First-principles data

monoclinic Ca$_8$Mg$_8$SiO$_{32}$As$_7$F$_8$ (C2) | r²SCANh | calculated band gap: 1.9 eV
cubic Rh$_2$Y (Fd-3m) | r²SCAN | calculated band gap: 0.0 eV
monoclinic V$_3$BaO$_8$ (P2$_1$/m) | HSE | calculated band gap: 3.2 eV
chalcopyrite AlCuSe$_2$ | DD-r²SCANH with spin-orbit coupling | calculated band gap: 2.5 eV [observed: band gap = 2.67 eV (direct)]
SbP3O9 (Cc) | HSE | calculated band gap: 6.0 eV
trigonal ZnBaO$_2$ (P3$_1$21) | an optimally tuned hybrid with spin-orbit coupling | calculated band gap: 4.7 eV
monoclinic Al$_8$Zn$_{16}$Cu$_8$TeS$_{31}$ (Cm) | B3LYP | calculated band gap: 3.0 eV
clinopyroxene ZnSiO$_3$ | TASK | calculated band gap: 5.5 eV
Na2Zn(PO4)(OH) (P21/c) | r²SCAN | calculated band gap: 4.4 eV
monoclinic Mo$_{12}$Gd$_7$PrO$_{48}$ (Cm) | HSE (remark: 4f levels left out) | calculated band gap: 5.1 eV
Y8AlB32 (Imm2), no spin | r²SCAN | calculated band gap: 0.0 eV
orthorhombic InAsSe (Pnma) | an optimally tuned hybrid with spin-orbit coupling | calculated band gap: 1.3 eV
orthorhombic CuY$_2$RbS$_4$ (Cmcm) | HSE | calculated band gap: 1.9 eV
zinc-blende InP (F-43m) | HSE | calculated band gap: 1.4 eV [observed: band gap = 1.35 eV (300 K)]
orthorhombic AlMgLi$_4$ (Immm) | r²SCAN+rVV10 | calculated band gap: 0.0 eV
AgCdGaTe3 (Cm) | HSE | calculated band gap: 0.7 eV
orthorhombic ThBaO$_3$ (Pnma) | HSE | calculated band gap: 5.5 eV
Cs2CaF4 (I4/mmm) | HSE | calculated band gap: 8.2 eV
rhombohedral Sb$_2$TeSe$_2$ (R-3m) | HSE | calculated band gap: 0.6 eV
rhombohedral Ga$_{15}$ScAs$_{12}$P$_4$ (R3m) | r²SCANh | calculated band gap: 1.9 eV
trigonal Gd$_3$N$_2$Se (P-3m1) | r²SCAN | calculated band gap: 0.0 eV
rhombohedral LiSbS$_2$ (R-3) | HSE | calculated band gap: 1.8 eV
triclinic Na$_2$Se$_2$O$_7$ (P-1) | r²SCAN+rVV10 | calculated band gap: 3.8 eV
triclinic MoPd$_{15}$Se$_{32}$ (P-1) | HSE | calculated band gap: 0.0 eV